Simulation summary

At the PET-OMAD-S (machine-learned potential) level, CNZr₃ [R3c, No. 161] (+2% biaxial strain parallel to (101̄0), zero out-of-plane strain) shows an E_strained − E_unstrained of 13.33 meV/atom and an average of the two in-plane principal stresses (tension taken as positive) of 7.235 GPa.
According to rigid-ion Morse (force field), Mg₃O₄Zn [Pm3̄m, No. 221] (+2.4% strain along [111], no Poisson relaxation) has an E_strained − E_unstrained of 5.266 meV/atom and a uniaxial tensile stress (negative in compression) of 7.387 GPa.
At the PET-MAD-S 1.6 (machine-learned potential) level, CuLaOS [P4/nmm, No. 129] (ε_[110] = -3%, uniaxial) shows an E_strained − E_unstrained of 5.842 meV/atom and a uniaxial tensile stress (negative in compression) of -3.791 GPa.
According to PET-MAD-S 1.6 (machine-learned potential), AsBr₂KSn₂ [P6̄m2, No. 187] ([0001], [112̄0] shear strain component = +2.4%) has an E_strained − E_unstrained of 1.136 meV/atom and a τ_shear of 0.492 GPa.
At the r2SCAN meta-GGA level, MgS₅Zn₄ [R3m, No. 160] (ε_[112̄0] = -2.4%, uniaxial) shows an E_strained − E_unstrained of 3.417 meV/atom and a uniaxial tensile stress (negative in compression) of -2.227 GPa.
At the rigid-ion Morse (force field) level, Sr3ZrSn2O9 [Cmmm] (-1% biaxial strain in the (010) plane) shows an E_strained − E_unstrained of 2.810 meV/atom and an average of the two in-plane principal stresses (tension taken as positive) of -3.317 GPa.
At the DFT-LDA level, BrRb [Pm3̄m, No. 221] ([001], [110] shear strain component = +2.25%) shows an E_strained − E_unstrained of 0.561 meV/atom and a τ_shear of 0.255 GPa.
According to PET-MAD-S 1.6 (machine-learned potential), HfTi2N3 [I4/mmm] (+1.5% biaxial strain in the (001) plane) has an E_strained − E_unstrained of 8.342 meV/atom and an average of the two in-plane principal stresses (tension taken as positive) of 8.262 GPa.
At the DFT (PBEsol) level, WO3 [Pm-3m] (+1% biaxial strain in the (001) plane, other dimensions held) shows an E_strained − E_unstrained of 5.562 meV/atom and an average of the two in-plane principal stresses (tension taken as positive) of 6.503 GPa.
According to Stillinger-Weber (force field), CdS₂Te₂Zn₃ [Cmm2, No. 35] (ε_[001] = +1.5%, uniaxial) has an E_strained − E_unstrained of 1.034 meV/atom and a uniaxial tensile stress (negative in compression) of 0.873 GPa.
According to MACE-MPA-0 (machine-learned potential), CaO₆Ru₂Sr [I4̄2m, No. 121] ((001) plane strained biaxially by -1.6%) has an E_strained − E_unstrained of 3.330 meV/atom and an average of the two in-plane principal stresses (tension taken as positive) of -2.821 GPa.
According to PET-OMAD-S+D3(BJ) (machine-learned potential), S₃SeW₂ [P3m1, No. 156] (ε_[112̄0] = +3%, uniaxial) has an E_strained − E_unstrained of 10.36 meV/atom and a uniaxial tensile stress (negative in compression) of 6.479 GPa.
At the PET-OMAD-S (machine-learned potential) level, Cd₃Pt₃Sn₂ [Pm, No. 6] (ε_[001] = +2%, uniaxial) shows an E_strained − E_unstrained of 0.461 meV/atom and a uniaxial tensile stress (negative in compression) of 0.380 GPa.
According to r²SCAN+D3(BJ), TaNb2VO10 [Pm] (-0.75% uniaxial strain along [100]) has an E_strained − E_unstrained of 0.357 meV/atom and a uniaxial tensile stress (negative in compression) of -1.357 GPa.
According to DFT (PBEsol), Al₂Ru [I4/mmm, No. 139] (+1% biaxial strain parallel to (001), zero out-of-plane strain) has an E_strained − E_unstrained of 3.241 meV/atom and an average of the two in-plane principal stresses (tension taken as positive) of 4.048 GPa.
At the MACE-MPA-0+D3(BJ) (machine-learned potential) level, C40 Si₂W ((0001) plane strained biaxially by -4.5%) shows an E_strained − E_unstrained of 112.2 meV/atom and an average of the two in-plane principal stresses (tension taken as positive) of -31.53 GPa.
According to PET-OMat-S (machine-learned potential), Li2PdO2 [Immm] (+2% biaxial strain in the (100) plane) has an E_strained − E_unstrained of 4.008 meV/atom and an average of the two in-plane principal stresses (tension taken as positive) of 2.948 GPa.
At the PET-OMat-S (machine-learned potential) level, Ba₂FeO₆Ta [P4/mmm, No. 123] ((001) plane strained biaxially by +3%) (remark: not the ground state) shows an E_strained − E_unstrained of 21.53 meV/atom and an average of the two in-plane principal stresses (tension taken as positive) of 7.915 GPa.
At the PET-OMAD-S (machine-learned potential) level, Na₂S₄WZr [P6̄m2, No. 187] (+1.5% biaxial strain parallel to (112̄0), zero out-of-plane strain) shows an E_strained − E_unstrained of 3.680 meV/atom and an average of the two in-plane principal stresses (tension taken as positive) of 2.102 GPa.
At the PET-OMat-S (machine-learned potential) level, Cd₂S₄SeZn₃ [R3m, No. 160] ((0001) plane strained biaxially by -3.6%) shows an E_strained − E_unstrained of 20.89 meV/atom and an average of the two in-plane principal stresses (tension taken as positive) of -4.207 GPa.
According to r2SCAN meta-GGA, a 2D form of C (isotropic in-plane strain of +2%) has an E_strained − E_unstrained of 26.32 meV/atom and a mean in-plane stress (σxx + σyy)/2 (negative in compression) of 7.808 N/m.
According to DFT (PBEsol), O₉TeW₂ [Cmmm, No. 65] (-3.6% strain along [001], no Poisson relaxation) has an E_strained − E_unstrained of 39.84 meV/atom and a uniaxial tensile stress (negative in compression) of -24.92 GPa.
According to PET-OMAD-S (machine-learned potential), AgAu₂Sn [P6̄m2, No. 187] ((0001) plane strained biaxially by +1%) has an E_strained − E_unstrained of 1.350 meV/atom and an average of the two in-plane principal stresses (tension taken as positive) of 1.048 GPa.
At the DFT (PBEsol) level, Ge₃N₈Si₃ [P6̄, No. 174] (ε_[0001] = +3%, uniaxial) (remark: doubtful) shows an E_strained − E_unstrained of 12.80 meV/atom.
According to DFT (PBE), KO3Cl [Pnma] (+4.5% shear strain between [001] and [100]) has an E_strained − E_unstrained of 0.744 meV/atom and a τ_shear of 0.279 GPa.
At the DFT (PBEsol) level, a 2D form of MoTe₄W (isotropic in-plane strain of +4.8%) shows an E_strained − E_unstrained of 59.61 meV/atom and a mean in-plane stress (σxx + σyy)/2 (negative in compression) of 4.993 N/m.
According to PET-OMAD-S (machine-learned potential), MgZn5O6 [P3m1] (-3% biaxial strain in the (10-10) plane) has an E_strained − E_unstrained of 11.49 meV/atom and an average of the two in-plane principal stresses (tension taken as positive) of -5.101 GPa.
At the PET-MAD-S 1.6+D3(BJ) (machine-learned potential) level, RuO4 [C2/c] (+1.5% biaxial strain in the (100) plane) shows an E_strained − E_unstrained of 0.410 meV/atom and an average of the two in-plane principal stresses (tension taken as positive) of 0.274 GPa.
At the DFT (PBEsol) level, a 2D form of AsBrW (isotropic in-plane strain of +1%) shows an E_strained − E_unstrained of 2.158 meV/atom and a mean in-plane stress (σxx + σyy)/2 (negative in compression) of 1.175 N/m.
At the PET-OMAD-S (machine-learned potential) level, CsRbZrCl6 [F-43m] (-1.6% uniaxial strain along [110]) shows an E_strained − E_unstrained of 0.399 meV/atom and a uniaxial tensile stress (negative in compression) of -0.283 GPa.
According to DFT (PBE), Al₂HfO₆Pb [Imm2, No. 44] ((010) plane strained biaxially by -3%) (remark: doubtful) has an E_strained − E_unstrained of 18.87 meV/atom.
At the r2SCAN meta-GGA level, MnZn [Pm-3m] (+2% biaxial strain in the (110) plane) (remark: doubtful) shows an E_strained − E_unstrained of 7.931 meV/atom and an average of the two in-plane principal stresses (tension taken as positive) of 4.050 GPa.